Simulation summary

- CsNi2S4 in R-3m, (0001) surface: PBE vacuum work function 0.99 eV
- cubic CrIr₃ in Pm-3m, (111) surface plane, non-spin-polarized: PBE vacuum work function 5.34 eV
- orthorhombic ZrAsTe in Immm, (011) surface plane: r²SCAN+rVV10 vacuum work function 5.07 eV
- hexagonal ThAu₂ in P6/mmm, (10-11) surface plane: r²SCAN vacuum work function 3.58 eV
- monoclinic LiPa₉ in C2/m, (001) surface plane: r²SCAN vacuum work function 3.04 eV
- orthorhombic IrPtSi in Pnma, (210) surface plane: r²SCAN vacuum work function 5.07 eV
- hexagonal LaThN₂ in P6₃/mmc, (10-12) surface plane: r²SCAN vacuum work function 2.49 eV
- alpha-ThSi₂, (103) surface plane: PBE vacuum work function 3.96 eV